HfZrTi2Si8 (space group Pm), Ag_{Ti} defect (site 1 of 2), on 1 of 4 sublattice sites / r2SCAN / density of states within about 0.4 eV of the Fermi level 0.253 states/eV per atom
C11b Cr2Al (space group I4/mmm), Na substituting for Cr, 1 in 18 / LDA / density of states within about 0.4 eV of the Fermi level 0.790 states/eV per atom
Ta4Nb3C7 (space group R-3m), Ti_{Ta} defect (site 1 of 2), dopant: Ti, 25% / r2SCAN+SOC / density of states within about 0.4 eV of the Fermi level 0.321 states/eV per atom
GeSi3C3Sn (space group P3m1) / HSE06 / density of states within about 0.4 eV of the Fermi level 0.084 states/eV per atom